According to HSE06, Au2GeSe3 (Imm2) has a computed Eg of 0.00 eV.
According to PBEsol, FePtNi14 (Amm2) (-2.25% biaxial strain in the (100) plane) has a unit cell dimension a of 8.213 angstrom, a cell parameter along the b axis of 4.860 angstrom, a lattice constant c of 8.398 angstrom, a density of 10.63 g/cm^3, an average nearest-neighbor distance of 2.414 angstrom and a min. Fe–1NN distance of 2.418 angstrom.
At the PBEsol level, NpNi2Ge2 (neptunium nickel germanide) (I4/mmm) shows a total magnetic moment per atom of 0.00 μ_B/atom.
At the HSE06 level, ordered Ti2Mo0.5W0.5Ni (P4/mmm) shows a bulk modulus K of 177 GPa.
According to PET-MAD-S 1.6 (machine-learned potential), GeSc2Te4 (I-4) has an elastic constant C44 of 6.31 GPa, a Poisson's ratio (Voigt–Reuss–Hill average) of 0.381, a vL (polycrystal) of 2.484 km/s, a polycrystalline transverse sound velocity of 1.091 km/s and a θD from elastic constants of 109.5 K.
At the PBEsol level, M-carbon (C) shows a computed lowest direct bandgap of 4.290 eV. In experiments on C (diamond, Fd-3m), the smallest direct gap is 7.02 eV (single crystal, 295 K, reflectance).
According to PBEsol, Cr4ZrSe8 (P-3m1) (on the lattice of Cr4TiSe8) has a total magnetic moment per atom of 0.81 μ_B/atom.
At the HSE06 level, Tl2YBiS4 (thallium yttrium bismuth sulfide) (P-1) shows a computed Eg of 0.00 eV.
At the HSE06 level, the Sr-Co compound SrCo3 (R-3m) shows a near-Fermi-level density of states (DOS, window half-width ≈ 0.2 eV) of 0.538 states/eV per atom, a spin polarization near EF of -42.97 % and a largest atomic spin magnetic moment of 2.055 μB.
At the r2SCAN+SOC level, the Ti-Ni-Ga compound TiNi6Ga (P4/mmm) shows a near-Fermi-level density of states (DOS, window half-width ≈ 0.2 eV) of 0.766 states/eV per atom.
According to r2SCAN+D3(BJ), C8O4Se2 (Pnnm) (at 2 GPa) has a longest C–neighbour distance in the first coordination sphere of 1.493 angstrom and a change in cell volume of -9.867 %.
According to PBEsol, LaHgSbS (R-3m) (-3.6% biaxial strain in the (0001) plane, other dimensions held) (remark: doubtful: the gap is so narrow that the bands may be crossed or inverted) has a computed Eg of 0.09 eV.